First-principles data

| compound | space group | method | K_0 [GPa] | measured |
|---|---|---|---|---|
| zinc-blende gallium(III) antimonide | - | GGA-PBEsol | 52 | bulk modulus 56.5 GPa |
| Al₆As₃P₂Sb | Cm | GGA-PBE | 68 | - |